DFT results

Q: What does PBE+D2 give for ScGaAl2P4 [P4/mmm, #123] (+3% biaxial strain parallel to (001))?
A: The electronic density of states near the Fermi level (within about 0.2 eV) is 0.286 states/eV per atom.

Task: estimate the r2SCAN result for L12 TiPt3 (+2.4% biaxial strain parallel to (001)).
Answer: electronic density of states near the Fermi level (within about 0.2 eV) 0.384 states/eV per atom, Fermi velocity averaged over the Fermi surface 2.867 10⁵ m/s, strain-induced change in total energy 17.56 meV per atom and mean in-plane stress σ∥ (positive = tensile) 7.578 GPa

Task: estimate the PBE result for V4O [Pm-3m] (on the lattice of V4N).
Answer: electronic density of states near the Fermi level (within about 0.2 eV) 1.352 states/eV per atom

Q: What does LDA give for WC-type TaC?
A: The electronic density of states near the Fermi level (within about 0.2 eV) is 0.781 states/eV per atom and the Fermi velocity averaged over the Fermi surface is 3.850 10⁵ m/s.

Task: estimate the PBE result for GaBPSb [R3m, #160].
Answer: electronic density of states near the Fermi level (within about 0.2 eV) 0.346 states/eV per atom and Fermi velocity averaged over the Fermi surface 9.090 10⁵ m/s

Q: What does WC give for PtPdNi2 [R3m, #160] (in the unit cell of FePdNi2)?
A: The electronic density of states near the Fermi level (within about 0.2 eV) is 1.441 states/eV per atom, the Fermi velocity averaged over the Fermi surface is 2.968 10⁵ m/s, the spin polarization around the Fermi energy is -56.10 % and the maximum local spin moment is 0.753 μB.

Task: estimate the PBE result for Ag3Cu3Sn2 [Pmm2, #25] (-1.5% biaxial strain parallel to (100)).
Answer: electronic density of states near the Fermi level (within about 0.2 eV) 0.265 states/eV per atom

Q: What does PBEsol give for FeCdIn8 [C222] (+5.4% shear strain between [010] and [100])?
A: The electronic density of states near the Fermi level (within about 0.2 eV) is 0.576 states/eV per atom, the spin polarization around the Fermi energy is -29.92 %, the maximum local spin moment is 1.761 μB, the strain-induced change in total energy is 2.755 meV per atom and the shear stress is 0.568 GPa.

Task: estimate the AM05 result for AuNiSn2 [P-6m2, #187].
Answer: electronic density of states near the Fermi level (within about 0.2 eV) 0.397 states/eV per atom

Task: estimate the LAK result for HfTaC2 [P4/mmm, #123].
Answer: electronic density of states near the Fermi level (within about 0.2 eV) 0.241 states/eV per atom and Fermi velocity averaged over the Fermi surface 8.925 10⁵ m/s

Task: estimate the LDA result for Ba2RuTaO6 [P4/mmm].
Answer: electronic density of states near the Fermi level (within about 0.2 eV) 0.361 states/eV per atom, spin polarization around the Fermi energy -14.96 % and maximum local spin moment 0.580 μB

Q: What does PBEsol give for Ni4ZnPb [P-6m2, #187] (remark: doubtful)?
A: The electronic density of states near the Fermi level (within about 0.2 eV) is 0.690 states/eV per atom.